With r²SCAN, we obtain for Pr₂Ni₃Ge₅ (Ibam) an elastic constant (C44) of 66.4 GPa, an elastic constant (C55) of 56.4 GPa and an elastic constant (C66) of 81.6 GPa.

With r²SCAN, we obtain for ScRhSi (P-62m) an elastic constant (C11) of 285 GPa, an elastic constant (C12) of 97.4 GPa, an elastic constant (C13) of 119 GPa, an elastic constant (C33) of 226 GPa and an elastic constant (C44) of 103 GPa.